GeSi3 (space group I-42d) was studied in DFT-r2SCAN, where its crystallographic density D_x equals 3.14 g/cm3 and its decomposition energy ΔE_d (compound minus competing phases) equals 6 meV atom⁻¹.

trigonal Zr2PTe2 (space group P-3m1, No. 164) was studied in optB86b-vdW, where its crystallographic density D_x equals 6.18 g/cm3, its decomposition energy ΔE_d (compound minus competing phases) equals 6 meV atom⁻¹ and its density of states at the Fermi energy equals 0.39 per eV per atom.

Within DFT-r2SCAN, CaNiN (space group P-6m2) is found to have a crystallographic density D_x of 3.52 g/cm3 and a cohesive energy of the solid of 4.44 eV/atom.

monoclinic MgBr2O4 (space group P2_1/c, No. 14) was studied in DFT-r2SCAN, where its crystallographic density D_x equals 3.51 g/cm3, its decomposition energy ΔE_d (compound minus competing phases) equals 247 meV atom⁻¹ and its cohesive energy of the solid equals 2.86 eV/atom.

Within r2SCAN+rVV10, rhombohedral KCl2F (space group R3m, No. 160) is found to have a crystallographic density D_x of 1.96 g/cm3 and a cohesive energy of the solid of 2.65 eV/atom.

rhombohedral TlSmO2 (space group R-3m, No. 166) was studied in r2SCAN+rVV10, where its crystallographic density D_x equals 9.09 g/cm3 and its decomposition energy ΔE_d (compound minus competing phases) equals 96 meV atom⁻¹.

Within DFT-r2SCAN, rhombohedral La2ThO5 (space group R-3m, No. 166) is found to have a crystallographic density D_x of 7.76 g/cm3, a decomposition energy ΔE_d (compound minus competing phases) of 4 meV atom⁻¹ and a cohesive energy of the solid of 7.37 eV/atom.

tetragonal CuSiBO4 (space group I-4, No. 82) was studied in DFT-r2SCAN, where its crystallographic density D_x equals 3.96 g/cm3, its decomposition energy ΔE_d (compound minus competing phases) equals 131 meV atom⁻¹ and its cohesive energy of the solid equals 5.94 eV/atom.

Within DFT-r2SCAN, cubic LaPd3H (space group Pm-3m, No. 221) is found to have a crystallographic density D_x of 9.90 g/cm3, a decomposition energy ΔE_d (compound minus competing phases) of 109 meV atom⁻¹, a cohesive energy of the solid of 4.29 eV/atom and a density of states at the Fermi energy of 0.35 per eV per atom.

tetragonal NaHoIn6 (space group P4/mmm, No. 123) was studied in DFT-r2SCAN, where its crystallographic density D_x equals 7.34 g/cm3 and its density of states at the Fermi energy equals 0.378 per eV per atom.

hexagonal Ba3Ge4Ta6O26 (space group P-62m, No. 189) was studied in DFT-r2SCAN, where its crystallographic density D_x equals 6.46 g/cm3, its decomposition energy ΔE_d (compound minus competing phases) equals 15 meV atom⁻¹ and its cohesive energy of the solid equals 6.49 eV/atom.

rhombohedral ordered Cs0.5Rb0.5N3 (space group R-3m, No. 166) was studied in DFT-r2SCAN, where its crystallographic density D_x equals 2.45 g/cm3, its decomposition energy ΔE_d (compound minus competing phases) equals 32 meV atom⁻¹ and its cohesive energy of the solid equals 3.93 eV/atom.